The oxygen vacancy in tetragonal Ag$_{2}$MgGeO$_{4}$ in I$\bar{4}$ (in equilibrium with the competing phases the host would decompose into) was studied in r2SCAN with HSE06 band edges (remark: further charges may be stable), where its defect formation energy of the 0 charge state for E$_{F}$ at the valence band edge equals 2.70 eV.

Within HSE06, the hydrogen vacancy in monoclinic magnesium chloride diammoniate (Mg(NH$_{3}$)$_{2}$Cl$_{2}$) in C2/m (Wyckoff 8j, x = 0.19, y = 0.4, z = 0.86) (remark: The perfect crystal gains by a distortion that a defect or a carrier set off in another calculation, so it is probably unstable at 0 K, and these numbers are for the undistorted form) is found to have a (+/0) thermodynamic transition level above the valence band edge of 1.39 eV, a (+/0) thermodynamic transition level below the conduction band edge of 4.99 eV, a (0/−) thermodynamic transition level above the valence band edge of 3.23 eV and a (0/−) thermodynamic transition level below the conduction band edge of 3.14 eV.

the As1 Br3 Ca3(100) surface in Pm3̄m (top layer Ca₂AsBr, then CaBr₂, from the bulk band edges) was studied in r2SCAN+rVV10, where its ionization potential equals 4.33 eV.

the monoclinic CaV$_{4}$O$_{8}$(001) surface in Cm (outermost layer half a layer of O, subsurface V, O, O and O and, on the other side, outermost layer half a layer of O, subsurface O and Ca) was studied in r2SCAN, where its γ$_{avg}$ equals 1.15 J/m2 and its average isotropic surface stress (positive = tensile) equals 0.3 N/m.

Within r2SCAN+U, the cubic potassium manganese fluoride(110) surface (outermost layer half a layer of F, subsurface KMnF) is found to have a site-projected magnetic moment of the outermost Mn atoms of 4.05 Bohr magnetons.

Within r2SCAN+rVV10, the monoclinic PtGeSeS$_{2}$(100) surface in C2/m (outermost layer S, subsurface PtS) is found to have an isotropic surface stress f (tensile positive) of 0.1 N/m.

Within HSE06, the monoclinic BaMgCoF$_{6}$(112) surface in C2/c (outermost layer 4 F, subsurface MgCo, from the bulk band edges) is found to have an ionization potential of 6.82 eV.

A self-trapped hole (STH) in monoclinic Sr$_{3}$Ga$_{2}$P$_{4}$ in C2/c was studied in r2SCAN (remark: no self-trapped carrier was found), where its self-trapping energy E$_{ST}$ equals 0.00 eV.

The (110) surface of Ga2GeTe in I-42d (ending in Ga over GeTe, from the bulk band edges) was studied in HSE06, where its conduction band minimum below the vacuum level equals 3.78 eV.

A barium-on-rubidium substitution in monoclinic rubidium lanthanum tungstate (RbLaW$_{2}$O$_{8}$) in C2/m (growth conditions giving the lowest defect formation energy) was studied in r2SCAN with HSE06 band edges (remark: further charges may be stable), where its midgap formation energy equals -0.89 eV.

Within r2SCAN, the neutral nitrogen vacancy in orthorhombic LaNi$_{2}$AsN in Cmcm (N-rich limit) is found to have a defect formation enthalpy ΔH$_{f}$ of 1.00 eV.

the monoclinic Ti$_{6}$N$_{5}$(010) surface in C2/m (outermost layer half a layer of Ti$_{2}$N, subsurface Ti$_{2}$N$_{2}$) was studied in r2SCAN, where its shift of the outer Ti atoms toward the vacuum, relative to the slab midplane equals -0.21 Å and its shift of the outer N atoms toward the vacuum, relative to the slab midplane equals -0.07 Å.

A neutral Y vacancy in LaYRu2Ga2 in P-3m1 (Y-rich) was studied in r2SCAN (remark: Another defect let the crystal relax to a form that is 5 meV per atom lower, so the crystal may be unstable, though in a metal so small a gain may come from the sampling of k-points), where its E$_{f}$ (unrelaxed) equals 4.24 eV and its variation of the total magnetic moment equals 0.0 Bohr magnetons.

A tellurium-on-tin antisite in orthorhombic tin telluride (SnTe) in Pnma was studied in HSE06, where its (0/2−) thermodynamic transition level above the valence band edge equals 0.44 eV and its (0/2−) thermodynamic transition level below the conduction band edge equals 0.03 eV.

the monoclinic HfZr$_{5}$N$_{5}$(010) surface in C2/m (outermost layer HfZr$_{5}$N$_{5}$, subsurface HfZr$_{5}$N$_{5}$) was studied in r2SCAN, where its shift of the outer Hf atoms toward the vacuum, relative to the slab midplane equals -0.16 Å, its shift of the outer Zr atoms toward the vacuum, relative to the slab midplane equals -0.09 Å and its shift of the outer N atoms toward the vacuum, relative to the slab midplane equals 0.06 Å.

Within r2SCAN, the hexagonal InTi$_{4}$N$_{3}$(10$\bar{1}$0) surface in P6$_{3}$/mmc (outermost layer In (out of InTi$_{2}$N$_{2}$), subsurface 2 Ti (out of Ti$_{4}$N$_{2}$), 2 N (out of InTi$_{2}$N$_{2}$), InTi$_{2}$ (out of InTi$_{2}$N$_{2}$), Ti$_{2}$N$_{2}$ (out of Ti$_{4}$N$_{2}$), Ti$_{2}$N$_{2}$ (out of InTi$_{2}$N$_{2}$) and InTi$_{2}$N$_{2}$) is found to have a shift of the outer In atoms toward the vacuum, relative to the slab midplane of 0.15 Å.

Within r2SCAN, the (100) surface of α-AgF2 in Pbca (ending in half a plane of F over half a plane of Ag, F, half a plane of F and Ag) is found to have an isotropic surface stress f (tensile positive) of -1.0 N/m.

Within r2SCAN with HSE06 band edges, a fluorine-on-selenium substitution in orthorhombic CuBSe$_{2}$ in Pna2$_{1}$ (site at 0.11 0.14 0.61, multiplicity 4, Wyckoff letter a) is found to have an emission FWHM at 300 K for hole capture in charge state 0 of 0.35 eV.

the hexagonal Ba$_{2}$CrNbO$_{6}$(10$\bar{1}$2) surface in P6$_{3}$/mmc (outermost layer half a layer of O, subsurface Nb) was studied in r2SCAN+U, where its energy of filled surface states above the top of the valence band equals 1.39 eV, its empty surface state depth below E$_{C}$ equals 0.21 eV and its isotropic surface stress f (tensile positive) equals -0.2 N/m.

P vacancy in Cs2RbInP2 in Ibam was studied in HSE06, where its (2+/+) thermodynamic transition level above the valence band edge equals 0.23 eV, its (2+/+) thermodynamic transition level below the conduction band edge equals 1.32 eV, its (+/0) thermodynamic transition level above the valence band edge equals 1.34 eV and its (+/0) thermodynamic transition level below the conduction band edge equals 0.21 eV.

A samarium-on-bismuth substitution in rhombohedral Bi$_{2}$Se$_{2}$S in R3m (lattice site 3a (0 0 0.2), growth environment most favourable for its incorporation) was studied in r2SCAN+rVV10 with HSE06 band edges, where its midgap formation energy equals 0.40 eV.

The (110) surface of Ba2Pd5Ge4 in Cmce (ending in Pd over Ge and Ba) was studied in r2SCAN, where its shift of the outer Pd atoms toward the vacuum, relative to the slab midplane equals -0.48 Å.

Within r2SCAN with HSE06 band edges, an aluminum-on-germanium substitution in orthorhombic TiGeO$_{4}$ in Cmmm (remark: further charges may be stable) is found to have a N$_{unpaired}$ (q = 0) of 1 and a N$_{unpaired}$ (q = -1) of 0.00.

Within r2SCAN, $\mathrm{Ti_{i}}$ diffusion in garnet YAG in Ia$\bar{3}$d (+4 charge state) (remark: In r2SCAN a form with the displaced host atom further from the guest, or the host further rearranged, lies up to 0.2 eV below the lowest compact form) is found to have a migration barrier for 3D percolation of 1.43 eV.